DFT results

- OH-terminated α-cristobalite SiO2(101) with 4.9 single Si-OH groups per nm², band of the bend of OH bonded to Al and Si (the higher in wavenumber of 2 such; one mode per cell) at the reacting site after the step O-SiMe3* + AlMe3 → O-AlMe2* + SiMe4 (earlier: SiMe3(NMe2) binds at O-H and loses NMe2 as HNMe2), A_cell = 1.6 nm²: r2SCAN+rVV10 (remark: not checked against measurements; the product may have lower forms) IR intensity per cell with the field normal to the surface 120 km/mol
- H-passivated Si(111) surface with one H bonded to each top-layer Si, band of the antisymmetric Hf-N stretch of N bonded to two C and Hf (mixed with the rock of CH3 bonded to C; one mode per cell) at the reacting site after the step Si-H* + Hf(NEtMe)4 → Si-Hf(NEtMe)3* + HNEtMe, A_cell = 1.2 nm²: r2SCAN+rVV10 (remark: not checked against measurements; the product may have lower forms) IR intensity per cell with the field normal to the surface 0.0 km/mol